First-principles data

According to PBEsol, the band of the antisymmetric C-H stretch of CH3 bonded to N (the higher in wavenumber of 2 such; 4 modes per cell) at the reacting site before the step O-H* + O-Hf(C5H5)(NMe2)2* → (O)2Hf(C5H5)(NMe2)* + HNMe2 (earlier: HfCp(NMe2)3 binds at O-H and loses NMe2 as HNMe2) on amorphous SiO2 surface model (OH coverage = 4.1 nm⁻²) (1.5 nm² cell) (remark: one small patch, and a learned potential made the glass) has an avg. bond length (stretching bonds) of 1.105 Å. At the PBEsol level, the band of the Si-H stretch of SiH bonded to three Si (one mode per cell) at the reacting site before the step N-H* + SiMe3(NMe2) → N-SiMe3* + HNMe2 on silicon (100)-(2×1) surface with one NH2 group and one hydrogen atom per dimer and the groups lined up on one side of the row (1.2 nm² cell) shows an avg. bond length (stretching bonds) of 1.512 Å.